Formula  Symmetry  Functional  Photon-energy span of the optically clear window above the lowest-lying plasmon mode [eV]  Spectral width of the hyperbolic region [eV]  CIE 1976 a,b chroma  CIELAB lightness  Colour coordinate a*  Colour coordinate b*
Ga6ON5  P3m1  DFT-r2SCAN  0.00  0.10  16  47  8  14
NaSrCa2Nb4O12  Pmmn  DFT-r2SCAN  2.56  0.00  58  31  57  7